DFT results

We ran PBE0-D3(BJ)//ωB97X-D3(BJ) on the gas-phase ion-pair formation e⁻ + RuH(PF3)3 → RuH(PF3)2⁺ + PF3⁻ + e⁻ (remark: not checked against measurements) and found that its 0 K thermochemical threshold energy is 9.09 eV. We ran r2SCAN-D4//ωB97X-D3(BJ) on non-resonant production of the Bi⁺/Cl⁻ ion pair by electron impact on gaseous BiCl (remark: not checked against measurements; an atom's spin-orbit lowering may be too small) and found that its 0 K thermochemical threshold energy is 7.07 eV. When e + HCOOH → H + HOCO+ + 2e (dissociative ionization, gas phase) (parent molecule: formic acid) is calculated with ωB97M-V//ωB97X-D3(BJ), the 0 K thermochemical threshold energy is 12.20 eV. We ran r2SCAN-D4//ωB97X-D3(BJ) on the gas-phase dissociative electron attachment e⁻ + SeMe(iPr) → Se(iPr) + CH3⁻ (remark: not checked against measurements) and found that its 0 K thermochemical threshold energy is 2.59 eV. When the gas-phase dissociative electron attachment e⁻ + Rh(EtCp)(C2H4) → Rh(C2H4)⁻ + EtCp is calculated with B2GP-PLYP-D3(BJ)//ωB97X-D3(BJ) (remark: not checked against measurements), the 0 K thermochemical threshold energy is 3.30 eV. When the electron-impact fragmentation of SiCl2(SH) gas into the positive ion SiCl2⁺ and the negative ion SH⁻ is calculated with ωB97M-V//ωB97X-D3(BJ) (remark: not checked against measurements), the 0 K thermochemical threshold energy is 9.23 eV. When the gas-phase dissociative ionization e⁻ + ZrF4(NMe3) → ZrF4 + NMe3⁺ + 2 e⁻ is calculated with PBE0-D3(BJ)//ωB97X-D3(BJ) (remark: not checked against measurements), the 0 K thermochemical threshold energy is 8.64 eV. When the reaction IrF(NH2)(g) + e⁻ → IrF(g) + NH2⁺(g) + 2e⁻ is calculated with PBE0-D3(BJ)//ωB97X-D3(BJ) (remark: not checked against measurements; includes a large, rough spin-orbit shift; a ground state's spin is unsure), the 0 K thermochemical threshold energy is 14.83 eV. We ran ωB97M-V//ωB97X-D3(BJ) on the gas-phase electron-impact reaction e + Mn(OAc) → Mn + OAc⁺ + 2e with rearrangement of the cation (remark: not checked against measurements) and found that its 0 K thermochemical threshold energy is 11.17 eV. When the ionizing collision of an electron with a free HfH2F molecule producing HfHF + H⁺ + 2e is calculated with B2GP-PLYP-D3(BJ)//ωB97X-D3(BJ) (remark: not checked against measurements; a structure keeps a stray imaginary mode), the 0 K thermochemical threshold energy is 16.77 eV. When the gas-phase dissociative ionization e⁻ + ZnEtCl → ZnEt⁺ + Cl + 2 e⁻ is calculated with PBE0-D3(BJ)//ωB97X-D3(BJ) (remark: not checked against measurements), the 0 K thermochemical threshold energy is 11.55 eV. We ran PBE0-D3(BJ)//ωB97X-D3(BJ) on the gas-phase dissociative electron attachment e⁻ + MnMe(CO)3 → MnMe(CO)2⁻ + CO (remark: not checked against measurements; the double hybrid and the other functionals disagree; a ground state's spin is unsure) and found that its 0 K thermochemical threshold energy is -0.60 eV. When the electron-induced heterolytic cleavage RuO2H → Ru(O)H⁺ + O⁻ in the gas phase is calculated with CCSD(T)//ωB97X-D3(BJ) (remark: not checked against measurements; some of this molecule's thresholds have a large triples correction; a ground state's spin is unsure), the 0 K thermochemical threshold energy is 13.04 eV. We ran r2SCAN-D4//ωB97X-D3(BJ) on the gas-phase dissociative electron attachment e⁻ + IrCp(NCMe) → Ir(NCMe) + Cp⁻ (NCMe: acetonitrile) (remark: not checked against measurements) and found that its 0 K thermochemical threshold energy is 1.82 eV. We ran PBE0-D3(BJ)//ωB97X-D3(BJ) on gas-phase negative ion formation via e⁻ + BFI2 → BI2⁻ + F (remark: not checked against measurements) and found that its 0 K thermochemical threshold energy is 5.00 eV. We ran r2SCAN-D4//ωB97X-D3(BJ) on the gas-phase dissociative electron attachment e⁻ + Si(SiH3)Cl3 → Si(SiH3)Cl2 + Cl⁻ (remark: not checked against measurements) and found that its 0 K thermochemical threshold energy is 0.92 eV. We ran PBE0-D3(BJ)//ωB97X-D3(BJ) on the gas-phase ion-pair formation e⁻ + TiF4(thf) → TiF3(thf)⁺ + F⁻ + e⁻ (thf: tetrahydrofuran) (remark: not checked against measurements) and found that its 0 K thermochemical threshold energy is 8.70 eV. When e + SnHCl → H + SnCl+ + 2e (dissociative ionization, gas phase) is calculated with B2GP-PLYP-D3(BJ)//ωB97X-D3(BJ) (remark: not checked against measurements), the 0 K thermochemical threshold energy is 9.55 eV. When the gas-phase dissociative electron attachment e⁻ + RuCpEt → RuEt⁻ + Cp is calculated with r2SCAN-D4//ωB97X-D3(BJ) (remark: not checked against measurements), the 0 K thermochemical threshold energy is 3.38 eV. We ran B2GP-PLYP-D3(BJ)//ωB97X-D3(BJ) on the gas-phase ion-pair formation e⁻ + HCOOMe → CH2OCHO⁺ + H⁻ + e⁻ (parent molecule: methyl formate) (remark: not checked against measurements) and found that its 0 K thermochemical threshold energy is 11.41 eV. We ran B2GP-PLYP-D3(BJ)//ωB97X-D3(BJ) on the gas-phase dissociative electron attachment e⁻ + ZnMeCl → ZnCl + CH3⁻ (remark: not checked against measurements) and found that its 0 K thermochemical threshold energy is 3.17 eV. When the gas-phase dissociative ionization e⁻ + TiCl3(OiPr) → TiCl2(OiPr) + Cl⁺ + 2 e⁻ is calculated with r2SCAN-D4//ωB97X-D3(BJ) (remark: not checked against measurements), the 0 K thermochemical threshold energy is 17.34 eV. We ran PBE0-D3(BJ)//ωB97X-D3(BJ) on the gas-phase dissociative electron attachment e⁻ + TeO2Cl2 → TeOCl2⁻ + O (remark: not checked against measurements) and found that its 0 K thermochemical threshold energy is -0.87 eV. When the gas-phase dissociative electron attachment e⁻ + Cu(CO)2 → Cu(CO)⁻ (as loosely held pieces) + CO is calculated with B2GP-PLYP-D3(BJ)//ωB97X-D3(BJ) (remark: not checked against measurements; a ground state's spin is unsure), the 0 K thermochemical threshold energy is 0.56 eV. When the electron-impact fragmentation of C2F5CH=CH2 gas into the cation CF3CFCHCH2⁺ and the atomic anion F⁻ (parent molecule: 3,3,4,4,4-pentafluoro-1-butene) is calculated with ωB97M-V//ωB97X-D3(BJ) (remark: not checked against measurements), the 0 K thermochemical threshold energy is 9.52 eV. When the ionizing collision of an electron with a free SeBr4 molecule producing SeBr3 + Br⁺ + 2e is calculated with CCSD(T)//ωB97X-D3(BJ) (remark: not checked against measurements), the 0 K thermochemical threshold energy is 12.88 eV. When the gas-phase dissociative ionization e⁻ + GeMe(vinyl) → Ge(vinyl)⁺ + CH3 + 2 e⁻ is calculated with B2GP-PLYP-D3(BJ)//ωB97X-D3(BJ) (remark: not checked against measurements), the 0 K thermochemical threshold energy is 9.53 eV. When the gas-phase ion-pair formation e⁻ + Ti(tBu)Cl3 → TiCl3⁻ + tBu⁺ + e⁻ is calculated with PBE0-D3(BJ)//ωB97X-D3(BJ) (remark: not checked against measurements), the 0 K thermochemical threshold energy is 6.57 eV. When gas-phase negative ion formation via e⁻ + IF6 → IF5⁻ + F is calculated with B2GP-PLYP-D3(BJ)//ωB97X-D3(BJ) (remark: not checked against measurements), the 0 K thermochemical threshold energy is -1.58 eV. When the electron-induced heterolytic cleavage OsOF3 → OsF3⁺ + O⁻ in the gas phase is calculated with CCSD(T)//ωB97X-D3(BJ) (remark: not checked against measurements; some of this molecule's thresholds have a large triples correction), the 0 K thermochemical threshold energy is 13.81 eV. When the electron-induced heterolytic cleavage MoOCl4 → MoOCl3⁺ + Cl⁻ in the gas phase is calculated with CCSD(T)//ωB97X-D3(BJ) (remark: not checked against measurements; some of this molecule's thresholds have a large triples correction), the 0 K thermochemical threshold energy is 7.12 eV. When the gas-phase dissociative electron attachment e⁻ + Sn(nBu)Cl2 → Sn(nBu)Cl⁻ + Cl is calculated with B2GP-PLYP-D3(BJ)//ωB97X-D3(BJ) (remark: not checked against measurements), the 0 K thermochemical threshold energy is 1.31 eV.